Calculated properties

Within HSE06, an O vacancy with 2 F atoms added near the interface between Si4O5N2 and Si(001) (1.5 Å into the amorphous Si4O5N2 from interface 1) (remark: one site in one model; shallow levels aren't counted) is found to have a stable charge state throughout the Si band gap of 0.00 e.

the gas-phase reaction Mo(MeCp)(CO)(NO) + SiF(OH)(OSiH3)2 → MoH(OSiF(OSiH3)2)(MeCp)(CO)(NO) (second reactant: a molecular model of a silanol beside a fluoride; surface modeled: silica) was studied in ωB97X-D3(BJ), where its Mo Hirshfeld charge (first reactant) equals 0.43 e, its second reactant's reacting H–O bond length equals 0.96 Å and its BO_Mayer(H–O) of the reacting bond in reactant 2 equals 0.93.

Within PBEsol, the band of the antisymmetric C-H stretch of CH3 bonded to N (the higher in wavenumber of 2 such; 6 modes per cell) at the reacting site after the step Hf(NEtMe)4 → Hf(NEtMe)3* + NEtMe* on clean p(2×2)-reconstructed Ge(100) surface with asymmetric dimers (1.3 nm² cell) (remark: another conformer than in r2SCAN+rVV10; the product may have lower forms) is found to have an average bond length for the stretching mode of 1.106 Å.

the gas-phase dissociative ionization e⁻ + Zr(tBu)(OMe)3 → Zr(tBu)(OMe)2 + OCH3⁺ (rearranged) + 2 e⁻ was studied in B2GP-PLYP-D3(BJ)//ωB97X-D3(BJ) (remark: not checked against measurements), where its reaction threshold energy from thermochemistry at 0 K equals 12.35 eV.

Within optB88-vdW on rev-vdW-DF2 geometries, an ordered monolayer of the aminosilane C10H12F5NSi (O-H* + R-SiMe2(NMe2) → O-SiMe2R* + HNMe2, R = pentafluorophenyl) on OH-terminated α-quartz SiO2(0001) with 9.7 geminal OH groups per nm² (2.44 molecules per nm², 2 per cell) (remark: this kind of calculation missed its lab check; such changes were mostly too negative) is found to have a work function shift ΔΦ on coating (vacuum-level step, excluding band bending) of -0.09 eV.

Within r2SCAN on r2SCAN+rVV10 geometries, an F atom (bonded to Si; accepting an H bond from O) of intact adsorbed SiF2 on amorphous HfO2 with 6.7 OH per nm² (coverage 0.84 per nm²) (remark: one small patch, and a learned potential made the glass) is found to have a F Bader charge (ground state) of -0.87 e, a F Bader charge (core-hole state, incl. hole charge) of -0.05 e and a ΔN_Bader of the adsorbate (core-hole state minus ground state, overestimates charge transfer) of 0.11.

Within ωB97X-D3(BJ), the gas-phase oxidative addition RhCp + HBr → RhHCpBr is found to have a 298 K reaction entropy at 1 bar of -138.0 J/(mol K) and a zero-point energy correction to the reaction enthalpy of 11.2 kJ/mol.

Within G0W0@ωB97X-D3(BJ)//ωB97X-D3(BJ), gaseous BiBr3 (name: bismuth tribromide) is found to have a binding energy of occupied level 1 counted down from the HOMO, degenerate levels counted once of 10.2 eV.

the aqueous cleavage of the Si-O bond of Si(OH)2-O in the ring Si(OH)2O(SiH2O)2 (a cluster model of strained SiO2) by H3PO4 with H3O⁺ (3 further explicit waters, etchant at 1 mol/L, its parts already together, associative path) was studied in LC-ωPBE-D3(BJ)/SMD//B3LYP-D4 (remark: this method missed its lab check), where its G(product complex) − G(separated reactants) at 25 °C equals 12.0 kJ/mol.

Co substituting for Mo at the coincidence interface of tetragonal MoSi2(110) with Ti-terminated TiN(111) (one solute atom per 0.71 nm², matched at 4:9 surface cells, rotated by 0.1°, TiN strained by 0.9% and 0.6%) was studied in RPBE (remark: the same calculation in r2SCAN missed its lab check; an idealized interface, with no sites tried inside the TiN; the conductor would break within itself first), where its Rice-Wang ΔW_sep per solute, solute retained on the cleaved TiN surface (< 0 embrittling) equals 2.07 eV.

Al(Me-amd)(ads) → Al(ads) + Me-amd(ads) on Co(0001) (Me-amd: N,N'-dimethylacetamidinate) was studied in harmonic transition-state theory on optB88-vdW//rev-vdW-DF2 (remark: the same calculation in rev-vdW-DF2 missed its lab check on barriers), where its log10 k_fwd (s⁻¹) at 200 °C equals -0.3, its log10 k_fwd (s⁻¹) at 300 °C equals 1.6, its log10 k_fwd (s⁻¹) at 400 °C equals 2.9 and its log10(k_rev/s⁻¹) at 300 °C, per site at unit coverages equals 10.8.

Within PBEsol on HSE06 geometries, the Zn_Ga–Mn_Ga complex in wurtzite gallium nitride (charge -1, spin 2, about Cs symmetry, nucleus: Ga with 4 N at 1.93 to 1.95 Å, 3.21 Å from the atom with the most spin, mean of 2 alike) is found to have a ⁶⁹Ga nuclear quadrupole coupling eQV_zz/h of -3.90 MHz and a spin-up minus spin-down electron count in the atom's Voronoi cell of 0.013 electrons.

Within r2SCAN+rVV10, an N atom (in C8H22N2Si; bonded to 2 H, C and Si) of reacted SiH2(NHtBu)2 (turned into C8H23N2Si (with H from the slab, on Ru)) on ruthenium (0001) bearing a complete H adlayer in the fcc positions (coverage 0.63 per nm²) (remark: other products may be lower) is found to have a smallest bond length d(N–H) of 1.02 Å, a distance from N to its farthest bonded H neighbor of 1.03 Å, a N–C bond length of 1.54 Å, a N–Si bond length of 1.93 Å and a height above the topmost non-hydrogen atom of the adsorbate-free surface of 3.2 Å.

Within HISS, a near-interface V_O–S complex for SiO2 on Si0.75Ge0.25(001) pseudomorphically strained to Si (0.3 Å into the Si0.75Ge0.25 from interface 1) (remark: one site in one model; not checked against measurements) is found to have a passivation reaction energy (negative if exothermic) exchanging atoms with orthorhombic S8 (Fermi level at mid-gap of Si0.75Ge0.25) of -2.15 eV and a passivation reaction energy (negative if exothermic) from H2S, releasing H2 (Fermi level at mid-gap of Si0.75Ge0.25) of -1.65 eV.

A vacancy of Ga next to interstitial H in beta-Ga2O3 (C2/m) (on the Ga site with 4 O neighbours at a mean 1.84 Å, net spin 1 μB at charge -1 and 0 μB at charge -2, in a metastable form at charge -2) was studied in HISS (remark: such values missed their lab check), where its vertical emission energy for radiative electron capture at charge state -1 equals 1.05 eV and its vertical excitation energy from the defect level to the CBM, initial charge state -2 equals 3.88 eV.

Within HSE06-D3(BJ)//r2SCAN+rVV10, the reaction GaCl3(g) + NH2* → NH(GaCl2)* + HCl(g) (exchange with a surface group; the two bonds swap partners) at a surface Al atom on AlN (10-10) surface, otherwise clean (a neighbouring N bears H, 1.23 nm² cell) (remark: not checked against measurements; the products lie above the transition state; the reference surface relaxed to a lower form; the saddle covers only part of the step; the surface rearranged as it relaxed) is found to have a surface reaction barrier from the adsorbed reactant, E_act of 2.40 eV, an E_TS relative to separated reactants of -1.70 eV and an overall barrier height, largest energy difference between any state and a later, higher one, counting desorption of 3.18 eV.